Computed values

1. freestanding (011)-oriented Hf₀.₅Zr₀.₅O₂ thin film 8 cation layers thick, cut from the ferroelectric orthorhombic Pca2_1 phase, c is the polar axis, cation planes alternate between Hf and Zr, added ion pairs (H⁺ on the negative surface, OH⁻ on the positive), 3 per 1×2 cell of 75 Å²: r2SCAN+rVV10 (remark: not checked against measurements; it may have no barrier to the lower form; sensitive to the arrangement of H; only metastable) vacuum level at the polarization's positive face minus that at its negative face 0.07 eV
2. regular O atom near the interface of amorphous SiO2 on β-Ga2O3(-201), 3.1 Å into the amorphous SiO2 from interface 2, total charge +1, reaction: O-H → H on another O, sought towards the channel's middle: HSE06 + transition-state theory with a kT/h prefactor (remark: one path at one site in one model; not checked against measurements) log10 of the zero-point-corrected forward rate per second (at 125 °C) 10.0, log10 of the zero-point-corrected forward rate per second (at 400 °C) 11.4, log10 of the zero-point-corrected reverse rate per second (at 125 °C) 1.3, log10 of the zero-point-corrected reverse rate per second (at 400 °C) 6.3